Computed values

rhombohedral Mo6NiS8 (R-3, No. 148) by PBEsol → magnetic moment per atom 0.04 Bohr magnetons per atom